Calculated properties

Task: estimate the HSE06 result for Ba4FeIrO8 in Cmmm, #65.
Answer: calculated band gap 1.42 eV

Q: What does r2SCAN give for RuSSe in P213, #198?
A: The calculated band gap is 0.64 eV.

Q: What does r2SCAN give for Al2Ba3P4 in C2/c, #15?
A: The calculated band gap is 1.45 eV.

Task: estimate the HSE06 result for CuHo5S4 in I4/m, #87 (remark: 4f levels left out).
Answer: calculated band gap 0.00 eV

Q: What does DD-r2SCANH with spin-orbit coupling give for HfMgO3 in R-3, #148?
A: The calculated band gap is 8.06 eV.

Task: estimate the HSE06 result for Al4O8Sn in C2/m, #12.
Answer: calculated band gap 5.47 eV

Task: estimate the HSE06 result for B1 BrRb.
Answer: calculated band gap 5.44 eV
When BrRb (Fm-3m) is measured, the band gap is 7.51 eV (NaCl structure).

Q: What does HSE06 give for rhombohedral Bi2Te3 in R-3m?
A: The calculated band gap is 1.14 eV.
Measurements on it find a band gap of 0.15 eV (tellurobismuthite).

Q: What does r2SCAN+rVV10 give for Bi2Cd in P-3m1, #164?
A: The calculated band gap is 0.00 eV.

Q: What does r2SCAN+U give for CuGd3O6 in P-1, #2?
A: The calculated band gap is 0.89 eV.

Task: estimate the HSE06 result for Li2O2Pt in Immm, #71.
Answer: calculated band gap 3.55 eV

Task: estimate the HSE06 result for Y4MnTe7 in Cm.
Answer: calculated band gap 0.75 eV

Q: What does HSE06 give for Cd2CuGaS2Se2 in Cm, #8?
A: The calculated band gap is 0.77 eV.

Task: estimate the r2SCAN result for In4MnNi2 in P4/mmm, #123.
Answer: calculated band gap 0.00 eV

Task: estimate the DD-r2SCANH with spin-orbit coupling result for Al2PSb in I-42d, #122.
Answer: calculated band gap 1.90 eV

Task: estimate the HSE06 result for Ca2LaSbO6 in P21/c.
Answer: calculated band gap 5.35 eV